Calculated properties

r2SCAN+rVV10 run on SiO2(101) (α-cristobalite, 4.9 single silanols/nm²), reaction O-GaMe2* + NH2 → O-GaMe(CH2)* + NH3 (hydrogen abstraction by a radical; following O-H* + GaMe3 → O-GaMe2* + CH4; the grafted Ga is bonded to one O and one OH of the surface), in-plane supercell area of 1.63 nm² (remark: not checked against measurements; a lower path may exist; depends by tenths of an eV on whether the radical is hydrogen-bonded; depends on whether the radical takes a hydrogen bond) finished: activation energy from the adsorbed state = 0.65 eV, ΔE‡ relative to separated reactants = 0.09 eV, reverse barrier from the adsorbed products = 1.06 eV, overall kinetic barrier (largest E_later − E_earlier over all pairs of states, counting desorption) = 0.67 eV